formula	symmetry	case	theory	remark	²⁹Si isotropic hyperfine coupling constant [MHz]	silicon-29 dipolar hyperfine coupling constant (A∥ − A_iso)/2 [MHz]
4H-SiC	-	oxygen–gallium complex (OC–GaSi), 4H polytype, charge 0, spin 1/2, on the hexagonal site of Si and the quasi-cubic site of C, about C1 symmetry, nucleus: Si with 3 C at 1.85 Å, with the most spin	r2SCAN on HSE06 geometries	the isotropic part lacks core polarization	-283	-56.7
alpha-quartz SiO2	P3221	B on Si's site next to S on O's site, charge +2, spin 1/2, about C1 symmetry, nucleus: Si with 3 O at 1.58 to 1.60 Å and 1 S at 2.36 Å, 2.36 Å from the atom with the most spin	r2SCAN on HSE06 geometries	the isotropic part lacks core polarization	23.3	0.99
Si	-	tellurium–gold complex (TeSi–AuSi), charge +1, spin 1, about C3v symmetry, nucleus: Si with 4 Si at 2.34 to 2.36 Å, 3.86 Å from the atom with the most spin, mean of 6 alike	PBEsol on HSE06 geometries	the ground state is unsure; the isotropic part lacks core polarization	-6.64	-1.98
zinc-blende Si0.5Ge0.5	-	interstitial vanadium, an ordered alloy, charge 0, spin 1/2, about C3v symmetry, nucleus: Si with 4 Ge at 2.40 Å, 8.21 Å from the atom with the most spin, mean of 6 alike	PBEsol on HSE06 geometries	the ground state is unsure; the isotropic part lacks core polarization	2.49	0.08